crystal; space group; case; method; remark; result
Zn2AgMg; I-4m2, No. 119; neutral Zn vacancy defect (Vac_Zn) (site 1 of 2), 32-atom cell, μi = μi(pure element); GGA-PBEsol; -; E_form 0.77 eV
Cd4OF6; P4_2/nmc, No. 137; neutral Cd vacancy defect (Vac_Cd), 44-atom simulation cell; RS-DDH; doubtful; calculated width of the largest electronic gap close to EF 2.574 eV
Zn7NiY2; P-4m2, No. 115; -; r2SCAN meta-GGA; -; "lattice constant a 4.078 Å; unit-cell parameter c 10.35 Å"
ReB2-type ruthenium diboride; P6_3/mmc, No. 194; (10-10) face, 7.5 Å slab; DFT-LDA; doubtful: it includes the strain energy of another functional's geometry; surface formation energy 2.64 J/m2
Al3Fe4Ta; P4/mmm, No. 123; neutral Ta-on-Al antisite (Ta_Al) (next to 5 Al, 8 Fe and 1 Ta), 32-atom simulation cell; r2SCAN meta-GGA; doubtful; "mean outward displacement of first-shell atoms from the defect site 0.022 Å; largest displacement of a host atom 0.073 Å"
ordered Sn0.2Ge0.8Se0.5S0.1Te0.4; Amm2, No. 38; -; PET-MAD-S 1.6 (machine-learned potential); -; average volume per atom 25.7 Å3/atom
Ni6PdCo5; Cmmm, No. 65; (010) face, 5.2 Å slab; r2SCAN meta-GGA; -; magnetic moment 1.24 μ_B/atom
ZrSnTe3S; -; sheet; GGA-PBEsol; doubtful: the cell and its end members may not have kept one structure; ΔE_mix vs. isostructural 2D ZrSnTe4 and 2D ZrSnS4 -37.06 meV atom⁻¹
cubic Cs2NaAlF6; Fm-3m; (110) surface, 6.1 Å film; HSE06 hybrid DFT; -; calculated lowest direct band-gap energy E_dir 6.938 eV
wurtzite-stannite ZnAg2SiS4; -; -; r2SCAN meta-GGA; -; directional harmonic mean hole mass ⟨1/mh*⟩⁻¹ 1.033 m_e
CrPdO4; I4_1md, No. 109; -; GGA-PBEsol; -; "N(E) within ~0.4 eV of EF 0.445 states/eV per atom; spin polarisation in the vicinity of the Fermi level 42.93 %; maximum site-projected spin moment 1.593 μB"
Al3PdMg3Ge2; P-62m, No. 189; (10-10) face, 5.8 Å slab; DFT-LDA; -; N(E) within ~0.2 eV of EF 0.381 states/eV per atom